Computed values

Task: estimate the r2SCAN+rVV10 result for the (110) surface of Sr2CaTi3O9 (P4/mmm) (remark: about 1.5 eV less on a face of like energy; the crystal distorts in a learned potential).
Answer: electron affinity at the semilocal level 4.22 eV and E$_{vac}$ − E$_{VBM}$ (semilocal DFT) 6.51 eV

Q: What does r2SCAN give for Nb$_{3}$S$_{4}$ (P6$_{3}$/m)?
A: The volume per atom is 19.5 Å^3/atom.

Task: estimate the r2SCAN result for PbZr$_{4}$S$_{8}$ (R$\bar{3}$m).
Answer: net magnetization 0.00 Bohr magnetons per atom

Task: estimate the r2SCAN result for YRuSi (Pnma).
Answer: D$_{calc}$ 6.76 g/cm³, E$_{hull}$ (compound itself excluded from the hull) 20 meV atom⁻¹, atomization energy per atom 5.89 eV/atom and DOS at the Fermi level 0.76 per eV per atom

Q: What does RPBE give for the (1 0 0) surface plane of CuGa (Pnma) (remark: relaxed again to a volume 8% larger than its try's)?
A: The RPBE-calculated adsorption energy E$_{ads}$ for CO is -0.26 eV, the RPBE-calculated adsorption energy E$_{ads}$ for COOH is -0.02 eV and the CO adsorption energy minus COOH adsorption energy using the RPBE functional is -0.24 eV.

Q: What does LDA give for HfTi$_{4}$N$_{6}$ (Cmcm)?
A: The D$_{calc}$ is 7.13 g/cm³, the E$_{hull}$ (compound itself excluded from the hull) is 12 meV atom⁻¹ and the DOS at the Fermi level is 0.33 per eV per atom.

Q: What does r2SCAN+rVV10 give for BiIn$_{2}$Te$_{3}$ (P$\bar{3}$m1)?
A: The E$_{f}$ is -0.31 eV/atom.

Q: What does G0W0@r2SCAN give for Ba$_{2}$HfS$_{4}$ (I4/mmm) (start: r²SCAN)?
A: The min. E$_{g}$^dir (G0W0, r2SCAN start) is 2.28 eV and the E$_{g}$,dir − E$_{g}$ (G0W0 on r2SCAN) is 0.21 eV.

Task: estimate the HSE06 result for GaAl$_{2}$As$_{3}$ (Cc).
Answer: theoretical lowest direct bandgap 2.35 eV and theoretical band gap including spin-orbit coupling 1.97 eV

Task: estimate the r2SCAN+rVV10 result for K$_{2}$Mg$_{3}$SiP$_{4}$ (C222).
Answer: E$_{f}$ -0.68 eV/atom

Q: What does r2SCAN give for Cu$_{2}$Au$_{2}$Zn$_{7}$ (C2/m)?
A: The volume per atom is 14.5 Å^3/atom.

Q: What does the study of a defect (r2SCAN, against HSE06's band edges) give for arsenic at the molybdenum position ($\mathrm{As_{Mo}}$) in ordered Ba$_{1.75}$Sr$_{1.25}$MoN$_{4}$ (P2$_{1}$)?
A: The formation energy of the defect with the Fermi level at mid-gap, under growth conditions that favour it is 3.03 eV.

Q: What does r2SCAN+rVV10 give for KNaNdNbO$_{5}$ (P4/nmm) (remark: 4f moments left out)?
A: The net magnetization is 0.00 Bohr magnetons per atom.

Q: What does r2SCAN give for Ti$_{3}$CN$_{2}$ (Immm)?
A: The H adsorption energy (r2SCAN) is 0.21 eV, the r2SCAN E$_{ad}$(OH) is -0.752 eV and the r2SCAN adsorption energy of H relative to that of OH is 0.96 eV.

Q: What does r2SCAN give for BeIn2SiN4 (I-42m)?
A: The volume per atom is 11.7 Å^3/atom.

Task: estimate the r2SCAN result for Ir$_{3}$Al$_{5}$ (C2/c).
Answer: E$_{f}$ -0.79 eV/atom

Task: estimate the HSE06 result for ordered BaHf$_{0.125}$Ti$_{0.875}$O$_{3}$ (I4mm).
Answer: theoretical electronic band gap 3.35 eV

Q: What does G0W0@r2SCAN (with r2SCAN's spin-orbit coupling added) give for beta-Ga$_{2}$O$_{3}$ (C2/m)?
A: The theoretical G0W0+SOC direct band gap is 4.92 eV and the lowest direct bandgap relative to the fundamental bandgap (one-shot GW with spin-orbit interaction) is 0.08 eV.

Q: What does HSE06 give for alpha-Na$_{2}$PtO$_{3}$?
A: The theoretical electronic band gap is 3.22 eV.

Task: estimate the LDA result for V5P3N (P63/mcm) (compare: mixture).
Answer: V$_{0}$ (LDA) 10.90 Å^3/atom, energy of formation ΔE$_{f}$ (DFT-LDA) -1.052 eV/atom and LDA max. site moment 0.00 μB

Task: estimate the r2SCAN+rVV10 result for Ag$_{2}$SnTeS$_{2}$ (Imm2).
Answer: E$_{f}$ -0.23 eV/atom

Task: estimate the HSE06 result for Ba6SnSbN2 (P-6m2).
Answer: theoretical electronic band gap 0.00 eV

Q: What does r2SCAN give for the (1 1 0) surface plane of B20 MnGe?
A: The O adsorption energy (r2SCAN) is -0.32 eV, the N adsorption energy (r2SCAN) is -0.51 eV and the nitrogen adsorption energy minus oxygen adsorption energy with the r2SCAN meta-GGA functional is -0.192 eV.

Task: estimate the r2SCAN result for Ni$_{5}$Si (Cmmm).
Answer: bulk modulus B$_{0}$ 228 GPa

Task: estimate the r2SCAN+rVV10 result for Na$_{2}$PdF$_{5}$ (P2$_{1}$/c).
Answer: net magnetization 0.00 Bohr magnetons per atom

Task: estimate the the study of a defect in HSE06 (with r2SCAN's lattice and size correction) result for manganese at the aluminum position ($\mathrm{Mn_{Al}}$) in ordered Al$_{2}$CSe$_{0.5}$S$_{0.5}$ (I$\bar{4}$).
Answer: HSE06 donor charge transition level below the conduction band minimum 1.71 eV, defect acceptor ionization energy E$_{A}$ − E$_{V}$ calculated with HSE06 1.35 eV and depth of the deepest CTL from the closest band edge (HSE06 hybrid functional) 0.94 eV

Task: estimate the r2SCAN+rVV10 result for ordered CuGaTe$_{0.5}$Se$_{1.5}$ (C2).
Answer: shear elastic modulus 31 GPa and tensile modulus 80 GPa

Task: estimate the r2SCAN result for the dilute limit of Li doping in ScTi$_{4}$N$_{6}$ (Cmcm).
Answer: ΔH$_{sol}$(Li) -1.40 eV, heat of solution of lithium at its solubility limit 0.67 eV and V(cell with one Li solute) − V(pristine cell) -1.9 Å3

Task: estimate the r2SCAN result for the (2 1 3) surface plane of PdPt$_{3}$ (I4/mmm).
Answer: surface formation energy 1.83 J/m²

Task: estimate the HSE06 result for Tl$_{2}$CdTe$_{2}$ (Ibam).
Answer: theoretical lowest direct bandgap 1.63 eV

Task: estimate the a learned potential, in random cells that it relaxed and DFT didn't result for Pd$_{4}$Ag$_{7}$Au (P$\bar{1}$) (pair: Ag Pd).
Answer: MLFF-predicted energy of ordering for MLFF-relaxed structures not relaxed in DFT 0.0 meV atom⁻¹

Task: estimate the G0W0@r2SCAN result for monoclinic wolframite ScNbO$_{4}$.
Answer: offset of the lowest direct bandgap above the fundamental bandgap in one-shot GW before excitonic corrections 0.04 eV